Calculated properties

| Compound | Space group | Case | Method | Remark | Result |
|---|---|---|---|---|---|
| m-hafnium dioxide | - | W replacing Hf (W_Hf) | hybrid DFT (HSE06) | - | zero phonon line (electron capture at charge +2) 2.87 eV; relaxation energy (electron capture at charge +2) 0.96 eV; mean phonon energy (electron capture at charge +2) 87 meV; lower bound on the Huang Rhys factor (electron capture at charge +2) 11.0; classical barrier to nonradiative capture (electron capture at charge +2) 0.96 eV; emission peak if radiative (electron capture at charge +2) 1.92 eV |
| B2H6 adsorbed on the clean RuAl(110) surface | - | coverage 1.00 per nm², intact | r2SCAN+rVV10 | at best metastable, as a reacted form is lower in r2SCAN+rVV10 | deformation energy of the surface 0.26 eV; deformation energy of the adsorbate 0.10 eV; interaction energy of the deformed adsorbate and surface -1.05 eV; nonlocal dispersion term of the adsorption energy -0.22 eV |
| the reaction cyclo[C(C)CHCHCHCH]* + O* → cyclo[C(C)CCHCHCH]* + OH* on Rh(111) | - | - | RPBE//rev-vdW-DF2 | not checked against measurements | reaction energy (each species adsorbed separately) 0.74 eV |
| InGaZnO4 (amorphous, low density, 4.75 g/cm³) | - | H atom (of a hydroxyl; nearest O at 0.975 and 1.91 Å; its O has Ga at 1.83 Å (which has 4 O), Zn at 2.01 Å (4 O)) at interstitial H (charge -1; as a hydroxyl; nearest metals Ga at 2.3 Å, Zn at 2.4 Å, In at 2.6 Å, Zn at 2.9 Å and In at 3.0 Å) | HSE06 on r2SCAN geometries | such values missed their lab check, which had only other elements; a learned potential made the glass; metals trap two of the electrons, and in HSE06 such forms are almost never as stable as charge +1 | quadrupole coupling C_Q of ²H 0.266 MHz; field-gradient asymmetry η 0.05 |
| Au2 cluster adsorbed on clean TiN(100) | - | lowest form found, unreacted with the surface | r2SCAN+rVV10 | this method missed its lab check; the program warned about an electronic state | binding energy per atom against isolated adatoms (positive if bound) 0.03 eV; energy to detach one atom as an isolated adatom 0.07 eV; energy per atom relative to the bulk metal 0.95 eV; binding energy per atom against free atoms (positive if bound) 2.87 eV |
| (111) planar fault of intrinsic type in a random face-centered cubic Ag0.75Pd0.25 alloy | - | without segregation | DFT (r2SCAN) | rough | expansion normal to the fault 0.01 Å |
| In-Zn-O in the amorphous phase (In:Zn at. ratio 5:1) | - | In atom (bonded to 6 O at 2.12 to 2.53 Å), defect-free, quenched sample 1 | HSE06 on r2SCAN geometries | such values missed their lab check, which had only other elements; a learned potential made the glass | quadrupole coupling C_Q of ¹¹⁵In 285 MHz |
| alpha-quartz silicon dioxide | P3221 | Mg replacing Si (Mg_Si), in its lowest form at each charge | DFT (r2SCAN) | not checked against measurements | relaxation volume (charge -2, Fermi level at the valence band top) 14.9 Å³; relaxation volume (charge -2, Fermi level at the conduction band bottom) -14.9 Å³; slope of the formation energy with tensile biaxial strain in the (001) plane (charge -2, Fermi level at the valence band top) -80 meV/%; slope of the formation energy with tensile strain under uniaxial stress along [100] (charge -2, Fermi level at the valence band top, minimum over orientations) -50 meV/%; slope of the formation energy with tensile strain under uniaxial stress along [100] (charge -2, Fermi level at the valence band top, maximum over orientations) 1 meV/% |
| pre-reaction complex of the gas-phase reaction MoO2Br2 + Si(CH3)(OSiH3)3 → MoO2(CH3)Br + SiBr(OSiH3)3 | - | singlet; second reactant: a molecular model of a methyl; surface modeled: a low-k organosilicate | ωB97X-D3(BJ) | - | Si-Br distance (bond that the reaction forms) 4.23 Å; Si-Br Mayer bond order (bond that the reaction forms) 0.00 |
| surface-hydroxylated anatase TiO2(001) (4.7 OH_t/nm²) | - | adsorbed product of the step O-H* + TiCl4 → O-TiCl3* + HCl, coverage 0.78 per nm² | r2SCAN on r2SCAN+rVV10 geometries | the real surface's full reconstruction is left out; the product may have lower forms | shift of the vacuum level by the adsorbate (relative to the adsorbate-free surface) 0.29 eV |
| the reaction SiF2* → SiF* + F* on Si-terminated C54-TiSi2(111) precovered with 17.6 Si per nm² | - | 1.36 nm² cell | harmonic transition-state theory on rev-vdW-DF2 | this method missed its lab check on clean surfaces' barriers; the surface itself rearranges; the layer rearranges into a lower form than its reference; the layer has a lower arrangement that the search missed; the barrier may be far too high, as the path may not begin at the reactant's lowest pose; the search may have missed a lower arrangement of the layer | log10 of the forward rate constant in s⁻¹ (200 °C) -3.6; log10 of the forward rate constant in s⁻¹ (300 °C) -0.7; log10 of the forward rate constant in s⁻¹ (400 °C) 1.3; log10 of the backward rate constant in s⁻¹ (300 °C, per site at unit coverages) 1.8 |
| solid Hf(C14H20NSi2)(NMe2) (C14H20NSi2 has SMILES C[Si](C)([N-][Si](C)(C)[c-]1cccc1)[c-]1cccc1) | - | molecular crystal, space group P21/c, 4 formula units per primitive cell, hypothetical packing copied from the Zr analogue | rev-vdW-DF2 | - | density 1.755 g/cm³; lattice constant along the unique axis 26.846 Å |
| otherwise H-covered Si(001) with a (2×1) reconstruction | - | reaction SiCl4(g) → SiCl3* + Cl* (dissociative adsorption) at neighbouring atoms of two dimers in one row (bare Ge and bare Ge), 2.36 nm² cell | HSE06-D3(BJ)//r2SCAN+rVV10 | not checked against measurements | adsorption energy before reaction (negative if bound) -0.50 eV; reaction energy (from the separated reactants to the product) -2.27 eV |
| perovskite-type LaScO3 | - | stress-free, space group Pnma, pseudocubic axes a ≤ b ≤ c | r2SCAN+rVV10 | this method missed its lab check | soft-mode frequency along a 142 cm-1; soft-mode frequency along b 162 cm-1; soft-mode frequency along c 162 cm-1; soft-mode share of the ionic permittivity along a 0.59; soft-mode share of the ionic permittivity along b 0.29; soft-mode share of the ionic permittivity along c 0.29 |
| W solute atom at the [001] symmetric tilt Σ5 (310) grain boundary in face-centred cubic Ir | - | most stable site, one solute atom per 0.94 nm² | DFT (r2SCAN) | - | shortest W-Ir distance from the solute 2.62 Å; Bader charge of the W solute 1.40 e; Voronoi volume of the W solute 14.0 Å³ |
| 4H-SiC(0001), with one OH on each top Si atom | - | reaction O-H* + Hf(NMe2)4 → O-Hf(NMe2)3* + HNMe2 (first ligand exchange), 0.98 nm² cell | r2SCAN+rVV10 | this method missed its lab check on barriers; a barrierless path may exist; a lower path may exist; on the hexagonally stacked one of this polytype's two terraces | activation barrier (from the adsorbed state) 0.15 eV; transition-state energy (relative to the separated reactants) -0.74 eV |
| clean W(110) | - | reaction [C2H3O2]* + Hf(NMe2)4 → NMe2* + [C2H3O2]Hf(NMe2)3* (Hf(NMe2)4 = tetrakis(dimethylamido)hafnium) at a full inhibitor layer of acetic acid (bound by AcOH → C2H3O2* + ½ H2; 7.4 per nm²), less one molecule per cell,, 1.48 nm² cell, gas at 10 Pa | transition-state theory on rev-vdW-DF2//r2SCAN+rVV10 | not checked against measurements; from a constrained structure, not a true saddle; with estimated vibrations | log10 of the rate constant of the reaction from the adsorbed state in s⁻¹ (250 °C) -42.3 |
| the reaction MoOCl3* + AlH3* → AlH3Cl* + MoOCl2* on Mo(110) | - | - | harmonic transition-state theory on optB88-vdW//rev-vdW-DF2 | the same calculation in rev-vdW-DF2 missed its lab check on barriers; only an estimate, as no saddle converged; further bonds break past the saddle | log10 of the forward rate constant in s⁻¹ (200 °C, per site at unit coverages) 2.7; log10 of the forward rate constant in s⁻¹ (300 °C, per site at unit coverages) 4.4; log10 of the forward rate constant in s⁻¹ (400 °C, per site at unit coverages) 5.6 |
| (0001) face of cobalt bearing a layer of surface-bound Me-amd | - | 1.33 nm² cell, Me-amd: N,N'-dimethylacetamidinate | r2SCAN+rVV10//rev-vdW-DF2 | not checked against measurements; its magnetic state may differ from rev-vdW-DF2's | mean formation energy per adsorbate (2.3 per nm², against CH4(g), NH3(g) and H2(g)) 3.60 eV; mean formation energy per adsorbate (3.0 per nm², against CH4(g), NH3(g) and H2(g)) 3.66 eV; mean formation energy per adsorbate (3.8 per nm², against CH4(g), NH3(g) and H2(g)) 3.92 eV |
| c-elemental silicon | - | As-Cl pair (As_Si–Cl_i), charge 0, atom: Si with 1 Cl at 2.06 Å and 3 Si at 2.32 to 2.33 Å, 2.1 Å from the defect | PBEsol ΔSCF on r2SCAN geometries | such values missed their lab check; one k-point can split like atoms by about 0.3 eV; the frozen core may make Si's shifts 10 to 20% too large | core-level Si 2p binding-energy shift (relative to the perfect crystal) 0.33 eV |
| one adsorbed Ru atom on a (111)-oriented Cu substrate compressed by 3% along both in-plane directions | - | - | transition-state theory on RPBE with r2SCAN+rVV10's prefactor | not checked against measurements; only a scale, as the barrier is under 3 kT | rate per path of hopping in the easiest direction (25 °C) 3.8e+11 s⁻¹; rate per path of hopping in the easiest direction (100 °C) 5.1e+11 s⁻¹; rate per path of hopping in the easiest direction (250 °C) 7e+11 s⁻¹; rate per path of hopping in the easiest direction (400 °C) 8.3e+11 s⁻¹ |
| zinc-blende gallium(III) phosphide | F-43m | interstitial H (H_i), charge +1, atom: P with 1 H at 1.42 Å and 3 Ga at 2.37 Å, 1.4 Å from the defect | r2SCAN ΔSCF | such values missed their lab check, which had only other elements | core-level P 2p binding-energy shift (relative to the perfect crystal) 1.04 eV; initial-state part of the P 2p shift (relative to the perfect crystal) 0.90 eV; final-state (screening) part of the P 2p shift (relative to the perfect crystal) 0.14 eV |
| SiHF2-H oxidation at the Si-H bond (oxidant: HO2⁻, solvent: water) | - | 3 further explicit waters, etchant at 1 mol/L, an alternative to the lowest path found, multistep oxidation | PBE0-D3(BJ)/SMD//B3LYP-D4 | this method missed its lab check; rough, as a constrained structure stands in for a saddle | Gibbs energy barrier at 25 °C (largest rise from the reactants or any minimum reached first) 76.9 kJ/mol |
| α-Al2O3 | R-3c | interstitial C, charge 0, atom: C with 1 O at 1.31 Å and 2 Al at 1.91 to 1.96 Å, part of the defect | r2SCAN ΔSCF | such values missed their lab check | initial-state part of the C 1s shift (relative to C on Al's site at charge +1) -7.08 eV |
| isolated neutral K–Kr diatomic system | - | lowest electronic state found, relative to the separate atoms | scalar-relativistic r2SCAN | not checked against measurements | interaction energy (3.25 Å apart) 0.098 eV; interaction energy (3.5 Å apart) 0.052 eV |
| tantalum metal | Im-3m | in shear on (112) along [-1-11], other stresses relaxed | DFT (r2SCAN) | not checked against measurements; approximate; only a few wavevectors were tested | true stress at the first instability (by a soft phonon) 5.99 GPa; engineering shear strain at the first instability 15.9 % |
| cubic Y2O3 | Ia-3 | interstitial Ge, in the lowest form on its migration path | DFT (r2SCAN) | a rival form or path lies close; not checked against measurements | lowest principal value of the elastic dipole (positive if it expands the crystal) (charge 0) 9.7 eV; middle principal value of the elastic dipole (positive if it expands the crystal) (charge 0) 16.5 eV; highest principal value of the elastic dipole (positive if it expands the crystal) (charge 0) 24.2 eV |
| structural model 2 of SiO2 on (001)-oriented Si | - | interstitial H (charge +1; 5.4 Å into the amorphous SiO2 from the interface; nearest its centre are H at 0.0 Å, O at 1.0 Å and O at 2.1 Å) in a stack | PBEsol on HSE06 geometries | atoms' shifts narrowly missed their lab check; one small model of the interface | initial-state O 1s binding-energy shift caused by the defect (one atom 2.8 Å from the defect's centre, the higher in value of 2 sorts there) 1.25 eV; initial-state Si 2p binding-energy shift caused by the defect (one atom 2.9 Å from the defect's centre) 1.02 eV; initial-state Si 2p binding-energy shift caused by the defect (one atom 3.1 Å from the defect's centre) 0.82 eV; initial-state O 1s binding-energy shift caused by the defect (one atom 3.1 Å from the defect's centre) 1.14 eV; initial-state O 1s binding-energy shift caused by the defect (one atom 3.3 Å from the defect's centre) 0.73 eV; initial-state O 1s binding-energy shift caused by the defect (mean over 3 atoms 3.4 Å from the defect's centre) 1.18 eV |
| In-Ga-Zn oxide (amorphous, 5:1:6 metal atomic ratio) | - | O atom (bonded to 2 In and 2 Zn at 1.92 to 2.29 Å), defect-free, quenched sample 3 | HSE06 on r2SCAN geometries | such values missed their lab check; a learned potential made the glass | quadrupole coupling C_Q of ¹⁷O -1.79 MHz |
| reaction CH2C* → CH2* + C* on Ni/Si-terminated NiSi(010) (axes b < a < c) | - | - | harmonic transition-state theory on RPBE//rev-vdW-DF2 | - | log10 of the forward rate constant in s⁻¹ (200 °C) -6.5; log10 of the forward rate constant in s⁻¹ (300 °C) -3.0; log10 of the forward rate constant in s⁻¹ (400 °C) -0.6; log10 of the backward rate constant in s⁻¹ (300 °C, per site at unit coverages) -0.5 |
| Ge | Fd-3m | Ga on Ge's site at the coherent twin boundary on (111), charge 0, with its carrier, as in a heavily doped crystal, relative to its site in the bulk | HSE06 on r2SCAN geometries (VASP) | not checked against measurements; the cell has little or no gap | site energy (1.2 Å from the fault's middle, in hexagonal stacking) -0.008 eV; site energy (2.1 Å from the fault's middle, in cubic stacking) -0.002 eV; site energy (4.5 Å from the fault's middle, in cubic stacking) -0.004 eV |
| AlN(0001) surface terminated by NH2 on three quarters of the top Al and by NH3 on the remaining quarter | - | reaction N-H* + HfCl4 → N-HfCl3* + HCl, 1.00 nm² cell, gas at 10 Pa | transition-state theory on ωB97M-V//r2SCAN+rVV10 | r2SCAN+rVV10 missed its lab check on sticking probabilities; the polar slab has an unscreened field | log10 of the net rate per site in s⁻¹, ignoring competing reactions (150 °C) 0.9; log10 of the net rate per site in s⁻¹, ignoring competing reactions (250 °C) 3.2; log10 of the net rate per site in s⁻¹, ignoring competing reactions (350 °C) 3.9; log10 of the net rate per site in s⁻¹, ignoring competing reactions (450 °C) 3.6 |